Calculated properties

Task: estimate the LDA result for a neutral C interstitial in Nb3S4 (P63/m) (28-atom cell, Nb-rich) (remark: doubtful: it includes the strain energy of another functional's geometry).
Answer: formation energy E_f 2.69 eV

Task: estimate the MACE-MPA-0 (machine-learned potential) result for a neutral V_{K} center (12-fold site) in tetragonal K3Mn2Cl7 (I4/mmm) (24-atom cell, from the pure elements).
Answer: formation energy E_f 3.30 eV

Task: estimate the PBEsol result for a neutral V_{In} center in monoclinic In2AlPAs2 (Cm) (30-atom cell, from the pure elements) (remark: doubtful).
Answer: formation energy E_f 3.47 eV

Q: What does PET-MAD-S 1.6 (machine-learned potential) give for a neutral In_{Ga} center in tetragonal In2GaAlN4 (I-4) (32-atom cell, from the pure elements)?
A: The formation energy E_f is 1.37 eV.

Task: estimate the PBE result for a neutral Si_{Pb} center in cubic PbSiO3 (Pm-3m) (40-atom cell, from the pure elements) (remark: doubtful: it includes the strain energy of another functional's geometry).
Answer: formation energy E_f 1.23 eV

Task: estimate the r2SCAN result for a neutral V_{Zn} center in rhombohedral CdZnSe2 (R3m) (28-atom cell, from the pure elements).
Answer: formation energy E_f 3.69 eV

Q: What does optB86b-vdW give for a neutral P interstitial in GaAlPAs (R3m) (28-atom cell, from the pure elements) (remark: doubtful: it includes the strain energy of another functional's geometry)?
A: The formation energy E_f is 3.05 eV.

Task: estimate the PBE result for a neutral V_{Ta} center in rhombohedral HfTaC2 (R-3m) (32-atom cell, from the pure elements).
Answer: formation energy E_f 5.71 eV

Q: What does PBE+D3 give for a neutral V_{N} center (next to 3 Cu) in hexagonal CuGa2SiN4 (P-6m2) (32-atom cell, from the pure elements) (remark: doubtful: it includes the strain energy of another functional's geometry)?
A: The formation energy E_f is -1.01 eV.

Task: estimate the PBEsol result for a neutral H_{i} center in trigonal MgZn7O8 (P3m1) (48-atom cell, from the pure elements).
Answer: formation energy E_f 1.11 eV

Task: estimate the MACE-MPA-0 (machine-learned potential) result for a neutral Ga_{Al} center in orthorhombic Ga2AlPAs2 (Imm2) (30-atom cell, from the pure elements).
Answer: formation energy E_f 0.33 eV

Q: What does r2SCAN give for a neutral V_{C} center (site 3 of 4) in trigonal MoSi3C4 (P3m1) (32-atom cell, from the pure elements)?
A: The formation energy E_f is 1.02 eV.